Calculations on gaseous Ta(OEt)2 (name: diethoxotantalum) with ωB97M-V//ωB97X-D3(BJ) (remark: a ground state's spin is unsure) yield a tantalum 6s content of the orbital vacated by vertical electron removal of 66 %, a tantalum 5d content of the orbital vacated by vertical electron removal of 32 % and a root-mean-square radius of the orbital emptied on vertical ionisation of 1.8 Å.